Simulation summary

At the r2SCAN molecular dynamics level, one impact of a neutral 25 eV He atom on bare W(100) (incident along the normal, on a line that passes 0.55 Å from W at the top and 1.49 Å from W 1.5 Å below the top, slab at 0 K) (remark: one trajectory, not a mean) shows a kinetic energy of the reflected He of 23.83 eV, a share of its energy that the reflected He keeps of 95.3 %, an exit angle of the reflected He (from the normal) of 68 degrees and a scattering angle of the reflected He (from its incident direction) of 112 degrees.